First-principles data

In3Se2S2 (space group No. 12); r²SCAN; excess of the DOS just below EF over the DOS just above EF: -20.6 %; DOS on the side of EF with fewer states: 0.15 per eV per atom